Computed values

Crystal & Symmetry & Theory & Remark & Result \\
\hline
orthorhombic SnCa$_{2}$O$_{4}$ & Pbam, #55 & HSE06 with spin-orbit coupling, on the junction's k-mesh & - & calculated band gap of the junction material with spin-orbit coupling 4.50 eV \\
monoclinic BiGd$_{3}$O$_{3}$ & C2/m, #12 & Boltzmann equation in r²SCAN & without scattering by spins & ratio of the largest to the smallest principal lattice thermal conductivity at 300 K calculated with r2SCAN 2.03; lattice thermal conductivity along the least conductive direction at 300 K (r2SCAN) 1.74 W/m-K; isotropic average of the lattice thermal conductivity tensor at 300 K (Boltzmann transport, r2SCAN meta-GGA) 2.49 W/m-K \\
rhombohedral AlZnAsS & R3m, #160 & HSEsol & - & magnetization M 0.00 Bohr magnetons per atom \\
(021) orthorhombic Pt$_{3}$ZnO$_{6}$ surface & Cmmm, #65 & r2SCAN & - & E$_{vac}$ − E$_{VBM}$ 6.09 eV \\